Simulation summary

1. a-Ga-Zn-O (cation ratio Ga:Zn = 5:1), hydroxyl's O at interstitial H (charge +1): DFT-r2SCAN (remark: such values missed their lab check; a learned potential made the glass; some sites include a lasting rearrangement of the glass) size of the quadrupole coupling C_Q of ¹⁷O (mean over 33 sites) 6.48 MHz, size of the quadrupole coupling C_Q of ¹⁷O (lowest of 33 sites) 3.52 MHz, size of the quadrupole coupling C_Q of ¹⁷O (highest of 33 sites) 8.29 MHz, scatter (1σ) of the size of the quadrupole coupling C_Q of ¹⁷O (over 33 sites) 1.08 MHz, size of the quadrupole coupling C_Q of ¹⁷O (mean over the 24 sites where it's bonded to 2 Ga) 6.64 MHz, size of the quadrupole coupling C_Q of ¹⁷O (mean over the 3 sites where it's bonded to 2 Ga and 1 Zn) 6.54 MHz
2. hydroxylated α-Al<sub>2</sub>O<sub>3</sub> (0001) with a bridging OH density of 15.3 nm⁻², reaction O-H* + O-Zr(OH)3* → (O)2Zr(OH)2* + H2O (condensation; following O-H* + ZrCl4 → O-ZrCl3* + HCl and then O-ZrCl3* + H2O → O-ZrCl2(OH)* + HCl and then O-ZrCl2(OH)* + H2O → O-ZrCl(OH)2* + HCl and then O-ZrCl(OH)2* + H2O → O-Zr(OH)3* + HCl; the grafted Zr is bonded to one O and two OH of the surface), slab area 1.37 nm² per cell: transition-state theory on r2SCAN+rVV10 (remark: not checked against measurements; the products lie above the transition state) log10 of the rate constant of crossing the barrier in s⁻¹ (100 °C) 5.9, log10 of the rate constant of crossing the barrier in s⁻¹ (200 °C) 7.4, log10 of the rate constant of crossing the barrier in s⁻¹ (300 °C) 8.5, log10 of the rate constant of crossing the barrier in s⁻¹ (400 °C) 9.2
3. hydrogen interstitial (H_i) in amorphous In-Si oxide with In:Si = 14:1: DD-PBE0 (remark: a learned potential made the glass; not checked against measurements) standard deviation over samples of the transition level (+1/-1, between each charge's most stable site, counting only the hydride at -1) 0.16 eV
4. Ru in Fm-3m, in biaxial tension in (111), equal strains in the plane, free along its normal: DFT-r2SCAN (remark: run without spin, though a magnetic state lies lower at the highest stress; past the first instability in r2SCAN) stiffness of the softest long-wavelength acoustic wave (at 4% biaxial strain) 91.4 GPa, stiffness of the softest long-wavelength acoustic wave (at 8% biaxial strain) 53.8 GPa, stiffness of the softest long-wavelength acoustic wave (at 12% biaxial strain) 28.7 GPa